Calculated properties

According to DFT-HSE06, YMnPb in P6_3/mmc, no. 194 (at the lattice parameters of ScMnPb) (remark: doubtful) has a lowest optical phonon at the zone centre (negative if imaginary) of 59.97 cm⁻¹.
According to DFT-PBEsol, CdAsS2Br in C2/m, no. 12 (remark: doubtful) has a mean electronic relative permittivity of 9.335 and a long-wavelength refractive index (mean over directions) of 3.055.
According to rVV10, SnGeSb2S5 in R3m has a lowest optical phonon at the zone centre (negative if imaginary) of 28.48 cm⁻¹.
According to revTPSS, Hf2Ti2CN3 in P4mm, no. 99 has a volume of 11 Å³/atom.
According to DFT-r2SCAN, Mg2HfTiN4 in P2/m, no. 10 has a hole mass (harmonic mean over directions) of 0.453 m_e.
At the DFT-r2SCAN level, Cu2HfSe3 in C2/m, no. 12 shows a mean electron effective mass of 0.80 m_e.
At the DFT-HSE06 level, Ba2SrAl2As4 in C2/m, no. 12 shows a calculated smallest direct gap of 0.906 eV.
According to SCAN, Ti3AlC in Pm-3m (+0.75% uniaxial strain along [110]) has a density of states within about 0.2 eV of the Fermi level of 0.565 states/eV per atom, an energy relative to the unstrained cell of 0.767 meV/atom and a uniaxial stress, positive in tension of 1.689 GPa.
According to DFT-PBEsol, Zn2GeSiBiSb3 in P1 has a calculated band gap of 0.0 eV.
According to HSEsol+SOC, Zr3CuAu5Al3 in Imm2, no. 44 has a calculated band gap of 0.0 eV.
According to TM, LiAsCO in Cmcm, no. 63 has a mean electron effective mass of 0.88 m_e.
At the PET-OMat-S (machine-learned potential) level, Y2ZrP3 in I4/mmm, no. 139 ((001)-plane biaxial strain: -0.5%) shows an energy relative to the unstrained cell of 0.851 meV/atom and a mean in-plane stress, positive in tension of -1.305 GPa.
At the BEEF-vdW level, K2CdSiSe4 in I-42m, no. 121 (remark: without LO-TO splitting) shows a highest zone-center phonon frequency of 381 cm-1.
According to DFT-PBEsol, ZnAl4As4S in R3m, no. 160 ((0001)-plane biaxial strain: +2.4%) has an energy relative to the unstrained cell of 11.78 meV/atom and a mean in-plane stress, positive in tension of 3.429 GPa.
According to PET-MAD-S 1.6 (machine-learned potential), CsAuF5 in C2/m, no. 12 has a formation energy of -1.8 eV/atom.
At the PET-OMat-S (machine-learned potential) level, ZnSb2 in I4_122, no. 98 shows a lowest optical phonon at the zone centre (negative if imaginary) of 43.51 cm⁻¹.
According to AM05, Mo2IrRh in P4/mmm, no. 123 has a density of states within about 0.2 eV of the Fermi level of 0.527 states/eV per atom and a mean Fermi velocity of 6.852 10⁵ m/s.
According to vdW-DF-C09, Ag2Zn3 in R-3m, no. 166 has a volume of 15 Å³/atom.
At the MS0 level, TiHfGe in P4/nmm, no. 129 shows a volume of 18 Å³/atom.
At the DFT-HSE06 level, fct FePt (uniaxial strain ε = +3% along [100]) (remark: without LO-TO splitting) shows a highest zone-center phonon frequency of 228 cm-1.
At the r²SCAN+SOC level, TiPtHg in P4/nmm, no. 129 (applied [100]–[001] shear of +2.4%) shows a density of states within about 0.2 eV of the Fermi level of 0.779 states/eV per atom, an energy relative to the unstrained cell of 1.019 meV/atom and a shear stress of 0.825 GPa.
At the SevenNet-0 (machine-learned potential) level, TaWMo in Amm2, no. 38 shows a formation energy of -0.2 eV/atom.
At the DFT-PBEsol level, Li2PbI4 in C2/m, no. 12 shows a calculated smallest direct gap of 2.526 eV.
At the DFT-r2SCAN level, Cs2K2BeBi2 in R3m, no. 160 shows a volume of 48 Å³/atom.